Calculated properties

Calculations on Pd2AuTe6 [P-31m] with DFT (r2SCAN) yield a ΔHf of -0.24 eV/atom.